DFT results

PBEsol run on WTaS3Se, two-dimensional (2D) nanosheet (remark: doubtful) finished: vacuum work function = 5.84 eV
PBEsol run on Hg2In2O5, two-dimensional (2D) nanosheet finished: vacuum work function = 7.37 eV
PBEsol run on ordered MnSe0.75Te0.25, two-dimensional (2D) nanosheet (remark: doubtful) finished: vacuum work function = 4.18 eV
PBEsol run on TaWSe4, two-dimensional (2D) nanosheet finished: vacuum work function = 5.35 eV
HSEsol run on CoPS3, sheet finished: vacuum work function = 4.65 eV
PBEsol run on cobalt bromide (CoBr2), two-dimensional (2D) nanosheet finished: vacuum work function = 5.71 eV
PBEsol run on carbon (C), two-dimensional (2D) nanosheet (remark: doubtful) finished: vacuum work function = 4.31 eV
LDA run on MnSe, sheet (remark: not the ground state) finished: vacuum work function = 4.64 eV
HSEsol run on HfTi2Se6, two-dimensional (2D) nanosheet, uniaxial strain εyy = -1.2%, y in-plane and ⊥ shortest lattice vector finished: vacuum work function = 5.25 eV
SCAN run on WSe2, sheet finished: vacuum work function = 5.09 eV
PBEsol run on niobium dioxide (NbO2), two-dimensional (2D) nanosheet finished: vacuum work function = 7.09 eV
PBEsol run on MoVS4, two-dimensional (2D) nanosheet finished: vacuum work function = 5.97 eV
PBEsol run on VWSe4, two-dimensional (2D) nanosheet, biaxial in-plane strain ε = +4% finished: vacuum work function = 5.50 eV
PBE run on molybdenum disulphide (MoS2), two-dimensional (2D) nanosheet finished: vacuum work function = 5.78 eV
PBEsol run on TaWTe4, sheet, +1% biaxial strain in its plane finished: vacuum work function = 4.94 eV
PBE run on InAsS4, two-dimensional (2D) nanosheet finished: vacuum work function = 6.15 eV
PBEsol run on CoNiO4, two-dimensional (2D) nanosheet, uniaxial strain εxx = +2%, x ∥ shortest lattice vector finished: vacuum work function = 7.61 eV
LDA run on TiTe2, sheet finished: vacuum work function = 5.02 eV
PW91 run on WSeTe, two-dimensional (2D) nanosheet finished: vacuum work function = 4.62 eV
PBE run on AgGaSSe, two-dimensional (2D) nanosheet, lattice fixed to that of InGaSSe (remark: doubtful) finished: vacuum work function = 4.86 eV
r2SCAN+rVV10 run on TaTeSe, two-dimensional (2D) nanosheet finished: vacuum work function = 5.19 eV
PBE run on Cu2Sb2Se5, two-dimensional (2D) nanosheet, biaxial in-plane strain ε = +2% finished: vacuum work function = 5.09 eV
LDA run on chromium antimony trisulfide (CrSbS3), two-dimensional (2D) nanosheet, biaxial in-plane strain ε = -2.4% (remark: doubtful) finished: vacuum work function = 5.27 eV
PBEsol run on SnTiSe4, two-dimensional (2D) nanosheet finished: vacuum work function = 5.76 eV
PBEsol+SOC run on yttrium monochloride (YCl), two-dimensional (2D) nanosheet, biaxial in-plane strain ε = -1.2% finished: vacuum work function = 4.79 eV
PBE run on TiTaS2Te2, two-dimensional (2D) nanosheet, biaxial in-plane strain ε = +1% finished: vacuum work function = 4.61 eV
rev-vdW-DF2 run on niobium disulphide (NbS2), two-dimensional (2D) nanosheet, lattice fixed to that of MoS2 finished: vacuum work function = 6.18 eV
HSE06 run on ordered AuGaS1.5Te0.5, two-dimensional (2D) nanosheet (remark: doubtful: this k-mesh is coarse for a metal) finished: vacuum work function = 5.88 eV
PBEsol run on vanadium disulfide (VS2), two-dimensional (2D) nanosheet, uniaxial strain of +1.5% parallel to the shortest primitive vector, no Poisson relaxation finished: vacuum work function = 6.00 eV
HSEsol run on Ga2SeTe2, two-dimensional (2D) nanosheet (remark: doubtful: this k-mesh is coarse for a metal) finished: vacuum work function = 5.26 eV
PW91 run on IrRuCl6, sheet finished: vacuum work function = 5.70 eV
r2SCAN run on NbSnSe2Te2, two-dimensional (2D) nanosheet (remark: doubtful) finished: vacuum work function = 5.05 eV